{"formula": "SbI3", "case": "2D sheet", "xc": "r²SCAN", "ionisation energy [eV]": 6.4}
{"formula": "trigonal GeSi5 (11-20)", "sg": "P3m1, #156", "case": "5.9 Å film, hydrogen-capped", "xc": "HSEsol", "ionisation energy [eV]": 5.3}
{"formula": "PtS2", "case": "2D sheet", "xc": "revPBE", "ionisation energy [eV]": 6.3}
{"formula": "RbScO2", "sg": "P63/mmc", "case": "(11-20) surface, 4.9 Å film", "xc": "r²SCAN", "ionisation energy [eV]": 3.1}
{"formula": "monoclinic ScNbP2Br2", "sg": "Pm, #6", "case": "2D sheet, 1 layer", "xc": "PBE+D3(BJ)", "remark": "doubtful", "ionisation energy [eV]": 5.8}
{"formula": "monoclinic ordered Sn0.5Si2Ge1.5C (010)", "sg": "Cm, #8", "case": "3.6 Å film", "xc": "PBE", "ionisation energy [eV]": 4.8}
{"formula": "rhombohedral ordered MgTe0.25Se0.75 (11-20)", "sg": "R3m, #160", "case": "10.8 Å film", "xc": "SCAN", "ionisation energy [eV]": 5.9}
{"formula": "trigonal Mg2ZnO3 (10-10)", "sg": "P-3m1, #164", "case": "7.8 Å film", "xc": "PBE", "ionisation energy [eV]": 3.8}
{"formula": "chalcopyrite CdGeAs2 (110)", "case": "12.6 Å film", "xc": "PW91", "ionisation energy [eV]": 4.9}
{"formula": "CsCl-type CsH (110)", "case": "21.8 Å film", "xc": "PBE", "ionisation energy [eV]": 2.9}
{"formula": "trigonal CuInSSe (11-20)", "sg": "P3m1, #156", "case": "6.0 Å film", "xc": "PBEsol", "ionisation energy [eV]": 5.1}
{"formula": "TlGaTe2", "sg": "I4/mcm", "case": "(100) surface, 4.2 Å film", "xc": "HSE06@PBE", "ionisation energy [eV]": 5.6}
{"formula": "orthorhombic ordered Hf0.5Zr0.5O2 (100)", "sg": "Pmmn, #59", "case": "5.4 Å film", "xc": "PBEsol", "ionisation energy [eV]": 4.7}
{"formula": "rock-salt ZnO (001)", "sg": "Fm-3m, #225", "case": "10.8 Å film", "lab value": "ZnO (P63mc): ionisation energy 7.82 eV (photoemission threshold)", "xc": "PBE", "ionisation energy [eV]": 5.2}
{"formula": "diamond-cubic Ge (110)", "sg": "Fd-3m, #227", "case": "6.0 Å film, hydrogen-capped", "xc": "PBE", "ionisation energy [eV]": 4.7}
{"formula": "Cd2ZnTe3", "sg": "P3m1", "case": "(11-20) surface, 6.8 Å film", "xc": "PBE", "ionisation energy [eV]": 5.3}
{"formula": "Si", "sg": "C2/m", "case": "(001) surface, 20.4 Å film, hydrogen-capped", "xc": "revPBE", "ionisation energy [eV]": 4.6}
{"formula": "HfO2", "sg": "Pca21", "case": "(100) surface, 10.5 Å film", "xc": "revPBE", "ionisation energy [eV]": 6.9}
{"formula": "trigonal ordered In0.5Ga0.5Sb (11-20)", "sg": "P3m1, #156", "case": "4.5 Å film", "xc": "PBEsol+D3", "ionisation energy [eV]": 5.0}
{"formula": "Janus SnSSe", "sg": "P3m1, #156", "case": "2D sheet, 3 layers", "xc": "LDA", "remark": "doubtful", "ionisation energy [eV]": 5.9}
{"formula": "monoclinic ordered SnS0.75Se1.25", "sg": "Pm, #6", "case": "2D sheet, 1 layer", "xc": "PBE+D3(BJ)", "remark": "doubtful", "ionisation energy [eV]": 6.0}
{"formula": "Na2HCl", "case": "thin (11-20)-oriented layer, about 7 Å thick ({110} on the underlying cubic axes), with Br for the outermost Cl", "xc": "LDA", "ionisation energy [eV]": 5.2}
{"formula": "rhombohedral ordered Mg0.5Hg0.5S0.75Se0.25 (11-20)", "sg": "R3m, #160", "case": "6.3 Å film", "xc": "PBE", "ionisation energy [eV]": 5.9}
{"formula": "rock-salt PbTe (110)", "case": "4.6 Å film", "lab value": "PbTe (Fm-3m): ionisation energy 4.9 eV (photoemission threshold)", "xc": "WC", "ionisation energy [eV]": 4.8}
{"formula": "Ge3Si3P4As2", "case": "2D sheet", "xc": "PBEsol", "remark": "doubtful", "ionisation energy [eV]": 5.5}
{"formula": "As2Se3", "sg": "C2/m", "case": "sheet, 1 layer", "xc": "PBE+rVV10L", "ionisation energy [eV]": 5.2}
{"formula": "rhombohedral ordered InP0.2As0.8 (11-20)", "sg": "R3m, #160", "case": "4.3 Å film", "xc": "r²SCAN", "ionisation energy [eV]": 5.4}
{"formula": "rhombohedral BiSbSe2Te", "sg": "R3m, #160", "case": "2D sheet, 1 layer", "xc": "optB88-vdW", "ionisation energy [eV]": 5.8}
{"formula": "trigonal Si3C (11-20)", "sg": "P3m1, #156", "case": "6.8 Å film", "xc": "PBE+D3(BJ)", "ionisation energy [eV]": 4.8}
{"formula": "Ga2AlP3", "sg": "I-4m2", "case": "(100) surface, 5.8 Å film", "xc": "PBE+D3(BJ)", "ionisation energy [eV]": 5.5}
{"formula": "cubic CdO (110)", "sg": "F-43m, #216", "case": "7.3 Å film", "xc": "optB88-vdW", "ionisation energy [eV]": 6.0}
{"formula": "Sb4S3Te3", "case": "neutral S vacancy (3-fold site) in a sheet, 20-atom cell", "xc": "r2SCAN+D3(BJ)", "ionisation energy [eV]": 4.9}